DFT results

We ran PET-OMat-S+D3(BJ) (machine-learned potential) on ordered Al0.5In0.25Ga0.25Se0.5S0.5 [Cm] (Cm chemical order, 67% hetero-pairs) (remark: doubtful: it relaxed to a cell whose proportions differ from the given one's by over 8%) and found that its enthalpy of formation is -0.66 eV atom⁻¹. We ran DFT-PBEsol on Co2Pd2Cu [I4mm] (remark: without LO-TO splitting) and found that its highest-frequency Γ mode without LO–TO splitting is 276 cm^-1. When Sc4RuNi2Zn [R-3m] is calculated with DFT-r2SCAN, the enthalpy of formation is -0.51 eV atom⁻¹. When LaHO2 [P21/m] (constrained to the TbHO2 lattice) is calculated with HISS, the calculated minimum direct band gap is 6.464 eV.